| Compound | System | Functional | Remark | Result |
|---|---|---|---|---|
| GaAs (space group F-43m) doped with Pb to 1.4×10²¹ cm⁻³ (6.25% substitution of Ga) | periodic array of neutral dopants, at the undoped r2SCAN lattice, no spin-orbit coupling | LAK on r²SCAN geometries | not checked against measurements; its carriers are neither clearly free nor bound | computed mean energy of the majority-spin Pb s level in the gap (above the valence band edge) 1.19 eV; computed bottom of the majority-spin Pb s level in the gap (above the valence band edge) 0.82 eV; computed top of the majority-spin Pb s level in the gap (above the valence band edge) 1.32 eV; filling of the majority-spin Pb s level in the gap 96 %; share on Pb of the majority-spin Pb s level in the gap 27 % |
| H interstitial in amorphous In-Zn-O (In:Zn = 1:5) | - | r²SCAN + transition-state theory | a learned potential made the glass; the activation energy is too high, to judge by measurements | standard deviation over samples of the activation energy of the defect's diffusivity (charge +1, 100 to 400 °C) 0.13 eV |